unsupported 8-cation-layer (011) slab cleaved from ferroelectric o-HfO2 (Pca21), P ∥ c, 4 H2O(ads) per face, 37 Å² cell | r²SCAN on r²SCAN+rVV10 geometries (remark: the same calculation in r2SCAN+rVV10 missed its lab check; includes the effect of the field from its faces' net charge; the bare film is only metastable) | reaction energy per H2O taken up by the bare film (negative if exothermic): -1.279 eV
slab model of the cubic ZrO2 (100) surface (Fm-3m, free-standing, 6 cation layers), H2O uptake: 2 per 26 Å² per face | r²SCAN+rVV10 (remark: this method missed its lab check; the film left that phase as it relaxed, and what it became depends on the search; the bare film was held to its symmetry) | reaction energy per H2O taken up by the bare film (negative if exothermic): -2.510 eV